Calculated properties

- alpha-Al₂O₃ (R-3c, No. 167), C_{O} center, charge state +4, C relaxed off-center, resembling an interstitial–vacancy pair: r²SCAN displacement of C from the lattice site 1.38 Å